DFT results

When HfTiVN3 (space group P3m1) (-1.6% biaxial strain in the (0001) plane) is calculated with DFT (r2SCAN) (remark: without LO-TO splitting), the maximum zone-center phonon frequency (no LO-TO splitting) is 590 cm^-1.
When Al4N2PAs (space group P3m1) (on the lattice of Ga4N2PAs) is calculated with hybrid DFT (HSE06), the density of electronic states g(E) within roughly 0.2 eV on either side of the Fermi level is 0.032 states/eV per atom.
We ran rMS-RPBEl on GaGeTaZn (space group I-4m2) and found that its average volume per atom is 15.6 Å³ per atom.
When ordered Cd0.5Zn0.5Se (space group Pmc21) is calculated with DFT (r2SCAN), the enthalpy of formation is -0.79 eV atom⁻¹.
When Zr2AgIn (space group Cmmm) is calculated with DFT (r2SCAN), the density of electronic states g(E) within roughly 0.4 eV on either side of the Fermi level is 0.756 states/eV per atom and the frequency of the highest optical mode at Γ in the computed cell is 183.8 cm^-1.
When BaN4Sn2Sr (space group I-4) is calculated with PET-OMAD-S (machine-learned potential), the average volume per atom is 17.6 Å³ per atom.
When RbPdH3 (space group P63/mmc) is calculated with DFT (PBEsol), the enthalpy of formation is -0.25 eV atom⁻¹.
We ran rev-vdW-DF2 on CdSe2Sn2Te (space group P3m1) and found that its average volume per atom is 28.5 Å³ per atom.
We ran HSE12s on Sr2Zn2BiSbF2 (space group P4mm) and found that its computed band gap is 0.51 eV.
When Sr2Bi3 (space group Immm) is calculated with DFT (PBEsol) (remark: without LO-TO splitting), the maximum zone-center phonon frequency (no LO-TO splitting) is 127 cm^-1.
We ran DFT (r2SCAN) on CoGaNi2 (space group P4/mmm) (at the lattice parameters of PtNi2Ga) and found that its lowest optical phonon frequency at Γ (imaginary shown as negative) is 126.2 cm^-1.
When In2GaN3 (space group Imm2) is calculated with DFT (PBEsol), the enthalpy of formation is -0.16 eV atom⁻¹.
We ran vdW-DF-cx on CdAgPt2In2 (space group P-4m2) and found that its density of electronic states g(E) within roughly 0.2 eV on either side of the Fermi level is 0.439 states/eV per atom.
When AsCd2Li2P (space group R3m) is calculated with PBEsol+D3 (remark: doubtful: it includes the strain energy of another functional's geometry), the enthalpy of formation is -0.48 eV atom⁻¹.
We ran hybrid DFT (HSE06) on O4TeZn (space group P2/c) and found that its shortest O–neighbor distance in the first coordination shell is 1.843 angstrom and its maximum distance from O to its first-shell neighbors is 2.206 angstrom.
We ran PET-OMat-S (machine-learned potential) on Ba2S2Te2Zr (space group I4/mmm) and found that its lowest optical phonon frequency at Γ (imaginary shown as negative) is 47.40 cm^-1.
When Li2ZnSiS4 (space group Pmn21) is calculated with PET-OMat-S+D3(BJ) (machine-learned potential), the lowest optical phonon frequency at Γ (imaginary shown as negative) is 69.33 cm^-1.
We ran DFT (PBEsol) on TaCrC (space group P3m1) (-0.75% biaxial strain in the (11-20) plane) and found that its density of electronic states g(E) within roughly 0.2 eV on either side of the Fermi level is 0.425 states/eV per atom, its mean Fermi speed is 3.981 10⁵ m/s, its strain energy is 2.316 meV/atom and its half-trace of the in-plane stress tensor (compression negative) is -4.327 GPa.
When Br3CsMg (space group P63/mmc) (at the lattice parameters of CsMgCl3) is calculated with HSE06+BSE, the index of refraction at 589 nm (excitons included) is 2.016.
When CaMgS2 (space group P4/mmm) is calculated with PET-OMAD-S (machine-learned potential), the isotropic shear modulus μ (Hill approximation) is 44.17 GPa, the Hill-averaged Young's modulus is 108.5 GPa, the stiffness matrix element C11 is 123.7 GPa, the stiffness matrix element C12 is 47.05 GPa, the stiffness matrix element C13 is 29.16 GPa and the stiffness matrix element C33 is 141.9 GPa.
When Nb4Ta3 (space group I4/mmm) is calculated with PET-OMat-S (machine-learned potential), the enthalpy of formation is 0.00 eV atom⁻¹.
We ran DFT (PBEsol) on MgTiIrGa (space group F-43m) and found that its average volume per atom is 14.7 Å³ per atom.
We ran SevenNet-l3i5 (machine-learned potential) on I2K2NaORb (space group I4mm) and found that its bulk modulus is 14 GPa.
We ran DFT (r2SCAN) on Cu2ZrTe3 (space group C2/m) (at 2 GPa) and found that its maximum distance from Zr to its first-shell neighbors is 3.083 angstrom and its relative volume variation is -4.119 %.